{"compound": "PtHfSi", "space_group": "P6₃mc", "method": "GGA-PBEsol", "electrical resistivity at 300 K [μΩ cm]": 55}
{"compound": "TiNbGe₂", "space_group": "P2/m", "method": "GGA-PBEsol", "electrical resistivity at 300 K [μΩ cm]": 33}
{"compound": "Mo₃Zr₃C₄", "space_group": "C2", "method": "r²SCAN", "electrical resistivity at 300 K [μΩ cm]": 124}
{"compound": "Sc₂YMgO", "space_group": "P4/mmm", "method": "r²SCAN", "electrical resistivity at 300 K [μΩ cm]": 35}